DFT results

Calculations on the Ni + Bi system (two neutral atoms in free space) (lowest state found, E(AB) − E(A) − E(B)) with scalar-relativistic ωB97M-V (remark: not checked against measurements) yield an interatomic potential energy U(r) at r = 0.8 Å of 505.0 eV and an interatomic potential energy U(r) at r = 0.9 Å of 312.3 eV.

With optB88-vdW//rev-vdW-DF2, we obtain for the reaction CH3C(CH3)CH3* → CH3C(CH2)CH3* + H* on Ru(10-15) (remark: not checked against measurements) a ΔEr (each adsorbed species calculated separately) of -0.69 eV.